{"formula": "Cu1 Hf2 Ni4", "sg": "C2/m", "xc": "DFT-r2SCAN", "net magnetic moment μ [μB/atom]": 0.00}
{"formula": "Al5 As2", "sg": "P-4m2", "xc": "DFT-r2SCAN", "net magnetic moment μ [μB/atom]": 0.00}
{"formula": "Ge19 In4 K4", "sg": "P-43n", "xc": "DFT-r2SCAN", "net magnetic moment μ [μB/atom]": 0.00}
{"formula": "Cu2 O11 Ta4", "sg": "R-3c", "xc": "r2SCAN+U", "net magnetic moment μ [μB/atom]": 0.00}
{"formula": "O20 Sb4 Si4 Sr1 Tl2", "sg": "P-31m", "xc": "r2SCAN+rVV10", "net magnetic moment μ [μB/atom]": 0.00}
{"formula": "Ba1 Pb2", "sg": "P-3m1", "xc": "DFT-r2SCAN", "net magnetic moment μ [μB/atom]": 0.00}
{"formula": "Be2 P2 Se1 Si1", "sg": "I-4m2", "xc": "DFT-r2SCAN", "net magnetic moment μ [μB/atom]": 0.00}
{"formula": "Hf1 N4 Ta1 Ti2", "sg": "P6_3/mmc", "xc": "DFT-r2SCAN", "remark": "the magnetic order is undecided", "net magnetic moment μ [μB/atom]": 0.00}
{"formula": "germanium dioxide", "sg": "P-31m", "xc": "DFT-HSE06", "net magnetic moment μ [μB/atom]": 0.00}
{"formula": "Hf1 O8 Pt2 Zn2", "sg": "Pnnm", "xc": "DFT-r2SCAN", "net magnetic moment μ [μB/atom]": 0.00}
{"formula": "Na4Li8Sn3Bi", "sg": "Pm-3m", "xc": "DFT-r2SCAN", "net magnetic moment μ [μB/atom]": 0.00}
{"formula": "As4 Cd1 Zn1", "sg": "F222", "xc": "r2SCANh", "net magnetic moment μ [μB/atom]": 0.00}
{"formula": "Ce1 O6 Pb1 Te1", "sg": "Pna2_1", "xc": "DFT-PBEsol", "net magnetic moment μ [μB/atom]": 0.00}
{"formula": "Al3 As2 Ge1 K1", "sg": "Ama2", "xc": "DFT-HSE06", "net magnetic moment μ [μB/atom]": 0.00}
{"formula": "Sr2LaV2O7", "sg": "I4/mmm", "xc": "DFT-r2SCAN", "net magnetic moment μ [μB/atom]": 0.00}
{"formula": "CdZnW2N4", "sg": "P3m1", "xc": "r2SCAN+rVV10", "net magnetic moment μ [μB/atom]": 0.00}